First-principles data

With a mean-field microkinetic model on rev-vdW-DF2 (worse than guessing on published processes), we obtain for thermal ALD of TiSi2 on Si-terminated C54-TiSi2(111) from Ti(CH3)2Cp2, then SiH2I2 (doses: 10 Pa for 2 s then 100 Pa for 10 s, with 5 s purges) (remark: this model missed its lab check; the model has no sink for the precursor's carbon, so any that stays limits growth; saturation is unsure, as dense layers rebuild the surface; no growth of TiSi2, with solid SiC favoured; that may be false, as this functional puts deposition too far uphill) a net growth per cycle of silicon at a deposition temperature of 100 °C of 0.00 atoms/nm² and a net growth per cycle of titanium at a deposition temperature of 100 °C of 0.00 atoms/nm².
With a mean-field microkinetic model on optB88-vdW//rev-vdW-DF2 (worse than guessing on published processes), we obtain for thermally activated (plasma-free) ALD of WSi2 on tetragonal WSi2(112) with Si termination, half-cycles in the order WOF4, SiH3CH3 (doses: 10 Pa for 2 s then 100 Pa for 10 s, with 5 s purges) (remark: this model missed its lab check; some by-products' volatility is assumed; saturation is unsure, as dense layers rebuild the surface; no growth of WSi2, with solid C favoured; that may be false, as this functional puts deposition too far uphill; not yet steady) a net growth per cycle of silicon at a deposition temperature of 300 °C of 0.068 atoms/nm² and a net growth per cycle of tungsten at a deposition temperature of 300 °C of 0.00 atoms/nm².
With a mean-field microkinetic model on RPBE//rev-vdW-DF2 (worse than guessing on published processes), we obtain for thermal AB-cycle ALD of TaSi2 (A = Ta(CH3)3Cl2, B = SiH3Cl) on Si-terminated TaSi2(10-12) (doses: 10 Pa for 2 s then 100 Pa for 10 s, with 5 s purges) (remark: this model missed its lab check; the model has no sink for the precursor's carbon, so any that stays limits growth; saturation is unsure, as dense layers rebuild the surface; no growth of TaSi2; that may be false, as this functional puts deposition too far uphill) a net growth per cycle of silicon at a deposition temperature of 400 °C of 0.00 atoms/nm² and a net growth per cycle of tantalum at a deposition temperature of 400 °C of 0.00 atoms/nm².